Within r²SCAN+U, SrNi4O8 (P-1) is found to have a density of 4.58 g/cm³.